Simulation summary

r²SCAN with HSE06 band edges predicts that a Va(K) center in K4Er3ScO8 in R-3m (3a (0, 0, 0)) (remark: further charges may be stable; 4f levels left out) has an E(-/0) - E_VBM of 0.93 eV and an E_CBM - E(-/0) of 4.57 eV.